Calculated properties

With DFT-PBE, we obtain for Ca2MoFeSi2 [P-4m2] a magnetic moment of 0.39 μ_B/atom.
With MACE-MPA-0 (machine-learned potential), we obtain for SnTiPb₂O₆ [Pmm2, no. 25] an E_f of -2.00 eV per atom.
Calculations on TiCs₂Cl₆ [Fm3̄m, no. 225] with DFT-PBEsol yield an E_f of -1.92 eV per atom. In experiments on it, the formation enthalpy is -1797 kJ/mol.
With MACE-MPA-0 (machine-learned potential), we obtain for SnFe₂Si [P6̄m2, no. 187] an E_f of -0.05 eV per atom.
With GFN1-xTB (tight binding), we obtain for Ga₄BAs₅ [R3m, no. 160] an average volume per atom of 21.8 A^3/atom.
Calculations on a free-standing 2D crystal of MoTaSe₃Te with DFT-r2SCAN (remark: doubtful) yield a vacuum work function of 5.55 eV.
Calculations on SnGe₃HfSiN₈ [Pm, no. 6] ([100] axis strained uniaxially by -0.75%) with DFT-PBE yield an E_strain of 0.263 meV per atom and a uniaxial tensile stress (negative in compression) of -0.764 GPa.
With MACE-MPA-0 (machine-learned potential), we obtain for Ni₃Co₅Fe₈ [P2/m, no. 10] (+1.6% isotropic strain within the (001) plane) (remark: doubtful: it relaxed to a cell whose proportions differ from the given one's by over 8%) an E_strain of 4.552 meV per atom and an average in-plane normal stress (+ tensile, − compressive) of 3.954 GPa.
With revPBE, we obtain for In₂Na₄SbAs [P4/mmm, no. 123] an E_f of -0.20 eV per atom.
Calculations on ZrSiC₂ [P3m1, no. 156] with DFT-PBE (remark: doubtful: it includes the strain energy of another functional's geometry) yield an E_f of -0.08 eV per atom.
Calculations on Ti2TaVSi8 [C222] with LAK yield a density of electronic states g(E) within roughly 0.4 eV on either side of the Fermi level of 0.287 states/eV per atom.
With WC, we obtain for FeAs [P6₃/mmc, no. 194] (using the FeSb cell parameters) a density of electronic states g(E) within roughly 0.2 eV on either side of the Fermi level of 1.226 states/eV per atom, a mean Fermi velocity ⟨v_F⟩ of 2.563 10⁵ m/s, a spin polarization ratio near the Fermi energy of -47.29 % and a largest local magnetic moment (spin contribution) of 2.086 μ_B. In the lab, unstrained FeAs (MnP type, Pnma) shows an ordered moment of 0.5 μB (for Fe, double-helical spin order).